Calculated properties

| Crystal | Space group | Case | Method | Complex binding energy for (In(Hf)-Li(i))⁺ formed from In(Hf)⁰ + Li(i)⁺ (positive if bound) [eV] | Complex binding energy for (In(Hf)-Li(i))⁰ formed from In(Hf)⁻ + Li(i)⁺ (positive if bound) [eV] |
|---|---|---|---|---|---|
| monoclinic HfO2 | P2_1/c, monoclinic | (In(Hf) + Li(i)) complex | PBE0 | 0.25 | 0.52 |